Computed values

formula, symmetry, method, average DOS within approximately ±0.4 eV of the Fermi level [states/eV per atom]
TaSi3C4, P3m1, DFT (PBEsol), 0.289